First-principles data

| Formula | Symmetry | Case | Theory | Remark | Result |
|---|---|---|---|---|---|
| monoclinic K2Mg3SiP4 | C2, No. 5 | substitutional Ag impurity at the Mg site (site 1 of 3), substitution level 1/9 | r²SCAN | - | substitution energy 2.33 eV |
| tetragonal Fe4Rh5Zn | P4/mmm, No. 123 | (110) facet, 8.4 Å slab | HSE | doubtful: it includes the strain energy of another functional's geometry | surface energy 2.13 J/m² |
| YPd6Al | P4/mmm | neutral H interstitial, 32-atom cell, from the pure elements | optB88-vdW | doubtful: it includes the strain energy of another functional's geometry | defect formation energy -0.17 eV |
| orthorhombic Cu2Pt2NiAl5 | Amm2, No. 38 | - | GGA-PBEsol | - | volume 13.3 Å³ per atom |
| cubic TiMnFePt | F-43m, No. 216 | (110) facet, 6.4 Å slab | optPBE-vdW | doubtful | density of states within about 0.2 eV of the Fermi level 0.962 states/eV per atom; spin polarisation near the Fermi level -10.51 %; largest spin moment on one atom 3.602 μB |
| MgIn2Se4 | Fd-3m | neutral In-on-Mg antisite, 28-atom cell, from the pure elements | HSE | doubtful: it includes the strain energy of another functional's geometry | defect formation energy 2.12 eV |
| tetragonal Pd3AuCu4Sn4 | I4mm, No. 107 | - | GGA-PBEsol | - | energy of formation -0.23 eV per atom |
| orthorhombic Ru2Rh2Co5 | Imm2, No. 44 | - | GGA-PBEsol | - | density of states within about 0.4 eV of the Fermi level 1.459 states/eV per atom; spin polarisation near the Fermi level -10.42 %; largest spin moment on one atom 1.195 μB; energy of mixing from Rh4Co5 and Ru4Co5 in the I4/mmm structure 8.348 meV/atom |
| tetragonal Co3Zn | P4/mmm, No. 123 | (110) facet, 5.3 Å slab | LDA | - | net moment 1.21 μB per atom |
| CaNiSi2 | - | (11-20) film, about 8 Å thick (on the ordered crystal's own axes), with Ba for the outermost Ca | HSE03+SOC | - | work function 2.81 eV |
| monoclinic Ba2CN2I2 | C2/m, No. 12 | (010) facet, 4.7 Å slab | HSE | - | surface energy 0.20 J/m² |
| monoclinic Pd7Cu5 | C2/m, No. 12 | (100) facet, 10.8 Å slab | GGA-PBEsol | - | surface energy 1.93 J/m² |
| Mg14YSn | P-6m2 | - | optB88-vdW | - | density of states within about 0.4 eV of the Fermi level 0.523 states/eV per atom |
| CsRbPdSe2 | Imm2 | - | r²SCAN | - | lattice constant a 3.836 Å; lattice constant b 7.809 Å; lattice constant c 10.45 Å |
| YB4 | P4/mbm | Mo substituting for Y, 1 in 8 | PET-OMat-S (machine-learned potential) | - | substitution energy 4.83 eV |
| tetragonal Ti4CrPd3 | P4/mmm, No. 123 | neutral Cr vacancy, 32-atom supercell, referenced to the pure elements | GGA-PBEsol | - | defect formation energy 1.58 eV |